{"formula": "Ba₄In₅", "sg": "P6₃/mmc", "xc": "r²SCAN", "net moment [μB/atom]": 0.09}
{"formula": "YPuO₂Te", "sg": "I4mm", "xc": "r²SCAN", "electrons per atom (filled shells, Y 4d)": 1.4, "band centre from the valence band top (filled shells, Y 4d) [eV]": -4.79, "electrons per atom (filled shells, Pu 6d)": 1.6, "band centre from the valence band top (filled shells, Pu 6d) [eV]": -4.94, "electrons per atom (filled shells, Pu 5f)": 5.3, "band centre from the valence band top (filled shells, Pu 5f) [eV]": -1.03}
{"formula": "LaAu₂Zn₄", "sg": "P4₂/mnm", "xc": "r²SCAN", "reflectance (450 nm) [%]": 61, "reflectance (550 nm) [%]": 65, "reflectance (633 nm) [%]": 63, "reflectance (650 nm) [%]": 64}
{"formula": "Ni₁₅GaGe₄", "sg": "P4/mmm", "xc": "r²SCAN", "states at the Fermi level per eV per atom of its element (Ni 3d)": 0.67, "states at the Fermi level per eV per atom of its element (Ga 4s)": 0.009, "states at the Fermi level per eV per atom of its element (Ga 4p)": 0.047, "states at the Fermi level per eV per atom of its element (Ge 4s)": 0.002, "states at the Fermi level per eV per atom of its element (Ge 4p)": 0.063}
{"formula": "KInPaCl₆", "sg": "P-31c", "xc": "r2SCAN+rVV10", "mean Bader charge (K) [e]": 0.87, "mean Bader charge (In) [e]": 0.85, "mean Bader charge (Pa) [e]": 2.49, "mean Bader charge (Cl) [e]": -0.70}
{"formula": "Y8C3NS4", "sg": "R-3m", "xc": "r²SCAN", "reflectance (450 nm) [%]": 27, "reflectance (550 nm) [%]": 28, "reflectance (633 nm) [%]": 28, "reflectance (650 nm) [%]": 28}
{"formula": "Y₃Ag₂In₄", "sg": "C2/m", "xc": "r²SCAN", "net moment [μB/atom]": 0.08}
{"formula": "Gd₂Cu₂O₂TeS", "sg": "P4mm", "xc": "r2SCAN shifted to the HSE06 gap", "calculated onset above band gap [eV]": 0.31, "onset of direct absorption at 10 per μm [eV]": 3.23, "direct absorption at 589 nm [per μm]": 0.38, "efficiency of an ideal solar cell 0.5 μm thick by direct absorption [%]": 16.9}